Crystal, Space group, Theory, Mixing energy relative to Hg2SeTe and Hg2STe in the P3m1 structure [meV atom⁻¹]
ordered HgSe0.25S0.25Te0.5, Pm, DFT (LDA), -0.509